1. hydrogen-terminated silicon (111) with one Si-H bond per top-layer atom, etch step (*Si)2SiBr2 + HBr(g) → (*Si)SiBr3 + *SiH (HBr breaking the Si-Si back bond; once the site has reacted with 1 HBr), in-plane cell area of 1.15 nm²: r2SCAN+rVV10 (remark: this method missed its lab check on barriers; other bonds change too) barrier height ΔE‡ above the adsorbed pre-reaction complex 1.89 eV, transition-state energy minus the sum of the isolated reactant energies 1.66 eV, Ea,rev 0.39 eV, overall Ea (max. rise from any state to a later state) 1.89 eV
2. β-Si3N4(0001) with 6.0 NH2 and 6.0 NH per nm², etch step (*N)2(*NH)Hf(NH2) + HCl(g) → (*N)2(*NH)HfCl + NH3(g) (HCl replacing NH2; Hf in place of the reacting Si atom; the site also has a dative bond to *NH), 1.50 nm² cell: RPBE//r2SCAN+rVV10 (remark: r2SCAN+rVV10 missed its lab check on barriers; a barrierless path may exist; a higher saddle may lie on the way; the saddle covers only a later part of the step; the saddle may be that of another motion) activation energy relative to the start of the reaction path 0.20 eV, transition-state energy minus the sum of the isolated reactant energies -1.06 eV, largest forward energy span between any two states of the reaction profile, including desorption 0.20 eV